Computed values

Formula & Space group & System & Method & HSE06 density-of-states hole mass m$_{dh}$ [mₑ] \\
\hline
SrAg2GeS4 & I-42m & - & HSE06 with spin-orbit coupling where it matters, at 300 K & 0.50 \\
monoclinic Ga2S3 & Cc & carriers: holes & HSE06 with spin-orbit coupling where it matters, at 300 K & 2.75 \\
Ag$_{2}$ZnBe$_{3}$Al$_{2}$Te$_{8}$ & P1, No. 1 & carriers: holes & HSE06 with spin-orbit coupling where it matters, at 300 K & 0.46 \\